r²SCAN run on Y2Ti3O9 [Pnma] finished: electronic part of the relative permittivity at the r²SCAN level = 5.69
r²SCAN run on CuCd2GaTe4 [I-42m] finished: electronic part of the relative permittivity at the r²SCAN level = 9.47
r²SCAN run on InSiAs [Imm2] finished: electronic part of the relative permittivity at the r²SCAN level = 12.45
r²SCAN run on RuAsTe [P2_1/c] finished: electronic part of the relative permittivity at the r²SCAN level = 17.90
r²SCAN run on β-strontium orthosilicate finished: electronic part of the relative permittivity at the r²SCAN level = 3.07
r²SCAN run on olivine LiScGeO4 finished: electronic part of the relative permittivity at the r²SCAN level = 3.49
r²SCAN run on melilite-type Ca2ZnGe2O7 finished: electronic part of the relative permittivity at the r²SCAN level = 3.13
r²SCAN run on chalcopyrite zinc tin phosphide [I-42d] finished: electronic part of the relative permittivity at the r²SCAN level = 10.52 [measured: electronic permittivity = 8.08 (chalcopyrite, 300 K)]
r²SCAN run on NbV3O10 [P-4m2] finished: electronic part of the relative permittivity at the r²SCAN level = 5.29
r²SCAN run on BePbP2 [I-42d] finished: electronic part of the relative permittivity at the r²SCAN level = 13.78
r²SCAN run on zinc-blende AlAs [F-43m] finished: electronic part of the relative permittivity at the r²SCAN level = 8.18 [measured: electronic permittivity = 8.5]
r²SCAN run on AgSbSe [Pnma] finished: electronic part of the relative permittivity at the r²SCAN level = 13.76
r²SCAN run on RbLaW2O8 [C2/m] finished: electronic part of the relative permittivity at the r²SCAN level = 3.87
r²SCAN run on CdSb2S4 [C2/m] finished: electronic part of the relative permittivity at the r²SCAN level = 7.53
r²SCAN run on BiBO3 (bismuth orthoborate) [P2_1/c] finished: electronic part of the relative permittivity at the r²SCAN level = 4.20
r²SCAN run on Cu2BeSiTe4 [I-4] finished: electronic part of the relative permittivity at the r²SCAN level = 10.47
r²SCAN run on NaYP2O7 [P21] finished: electronic part of the relative permittivity at the r²SCAN level = 2.51
r²SCAN run on Li2CeP2 [P-3m1] finished: electronic part of the relative permittivity at the r²SCAN level = 12.22
r²SCAN run on Sr2Bi2O2S3 [C2/m] finished: electronic part of the relative permittivity at the r²SCAN level = 7.03
r²SCAN run on Zn5TeSe4 [I-4] finished: electronic part of the relative permittivity at the r²SCAN level = 6.72
r²SCAN run on monoclinic silver antimony sulfide [C2/c] finished: electronic part of the relative permittivity at the r²SCAN level = 9.25
r²SCAN run on MgB4 [Pnma] finished: electronic part of the relative permittivity at the r²SCAN level = 10.52
r²SCAN run on LiSrGaN2 [C2/m] finished: electronic part of the relative permittivity at the r²SCAN level = 5.53
r²SCAN run on ordered Mg0.75Cd0.25Te [P-43m] finished: electronic part of the relative permittivity at the r²SCAN level = 5.49